DFT results

formula; case; method; Ti-N Wiberg bond order (bond to the leaving group); IAO charge on the central Ti atom [e]; q_IAO(leaving N) [e]
second intermediate in the aqueous cleavage of the Ti-N bond of TiF3-NH2 (a cluster model of the oxidised surface of a nitride of Ti) by H2O2 (keeping its O-O bond); "3 further explicit waters, etchant at 1 mol/L, a path on which the metal first binds the new group; at this point: with the bond whole and a new group other than water on the metal"; ωB97M-V/SMD//B3LYP-D4; 0.38; 1.56; -0.77